DFT results

compound & symmetry & case & theory & ρ [g cm⁻³] & relative volume difference from the pristine crystal with the same number of sites (uncertain by 0.5 percentage points or more) [%] \\
\hline
tungsten & Im$\bar{3}$m, cubic & random substitution of tungsten by iridium, concentration of 3.0 per 100 host sites & DFT-PBEsol & 19.7 & -0.3 \\